We ran mTASK on Ga<sub>2</sub>Zr<sub>6</sub>CN (space group C2/m) (superlattice with 1/1 periodicity) and found that its density of states within about 0.4 eV of the Fermi level is 0.500 states/eV per atom.
When TaCoMo (space group Imma) (1 + 1 superlattice) is calculated with DFT-LDA (remark: doubtful: it includes the strain energy of another functional's geometry), the energy of formation is -0.08 eV per atom.
We ran r²SCAN+rVV10 on Mg<sub>2</sub>PN<sub>3</sub> (space group Cmc2<sub>1</sub>) and found that its onset of strong absorption (10 per μm) is 5.630 eV, its reflectance at 589 nm is 11.62 %, its refractive index at 589 nm is 2.034, its extinction coefficient at 589 nm is 0.000, its refractive index at 193 nm is 2.697 and its extinction coefficient at 193 nm is 0.527.
When ZnEuSi (space group P6<sub>3</sub>/mmc) is calculated with DFT (PBEsol), the density of states within about 0.4 eV of the Fermi level is 2.385 states/eV per atom, the spin polarisation near the Fermi level is 90.85 % and the largest spin moment on one atom is 6.507 μB.
We ran TASK on Pb<sub>2</sub>CaSe<sub>3</sub> (space group Immm) and found that its mean electron mass is 0.25 electron masses.
We ran DFT (PBEsol) on BaSrAu2Si2 (space group P-6m2) (1 + 1 superlattice) and found that its density of states within about 0.4 eV of the Fermi level is 0.611 states/eV per atom.
When TiNbPd4Al2 (space group P-6m2) (1 + 1 superlattice) is calculated with DFT (PBEsol), the density of states within about 0.4 eV of the Fermi level is 0.594 states/eV per atom.
We ran r2SCAN meta-GGA on BiMgBaH (space group P4/nmm) and found that its volume is 26.6 Å³ per atom.
We ran WC on CuNi<sub>3</sub>Ca<sub>2</sub>SiGe (space group P3m1) (superlattice with 1/1 periodicity) (remark: doubtful: it includes the strain energy of another functional's geometry) and found that its energy of formation is -0.46 eV per atom.
When Co<sub>2</sub>YGe (space group Cmcm) is calculated with PBEsol+DMFT, the calculated band gap is 0.00 eV.
We ran PET-OMat-S (machine-learned potential) on cesium manganese bromide (CsMnBr<sub>3</sub>) (space group P6<sub>3</sub>/mmc) (remark: not the ground state) and found that its energy of formation is -1.40 eV per atom.
We ran r2SCAN meta-GGA on Hf4Co2NiPd (space group Pmm2) (1 + 1 superlattice) and found that its density is 12.69 g/cm³, its mean distance to the nearest neighbour is 2.619 Å, its lattice constant a is 3.199 Å, its lattice constant b is 4.174 Å, its lattice constant c is 9.771 Å and its mean distance from Ni to its 9 nearest neighbours is 2.660 Å.
When SrNaSb (space group F-43m) is calculated with WC, the mean electron mass is 0.17 electron masses.
When InAlCu<sub>2</sub>Br<sub>8</sub> (space group C2) (superlattice with 1/1 periodicity) is calculated with evGW0@r²SCAN, the calculated band gap is 3.49 eV.
When Zn2Cd2S2SeTe (space group P-4) (2 + 2 superlattice) is calculated with r2SCAN meta-GGA, the volume is 25.3 Å³ per atom.
We ran r2SCAN meta-GGA on HgZnBa<sub>2</sub>O<sub>4</sub> (space group P2/m) (superlattice with 1/1 periodicity) and found that its onset of strong absorption (10 per μm) is 3.611 eV, its reflectance at 589 nm is 10.63 %, its refractive index at 589 nm is 1.967, its extinction coefficient at 589 nm is 0.000, its refractive index at 193 nm is 1.790 and its extinction coefficient at 193 nm is 1.109.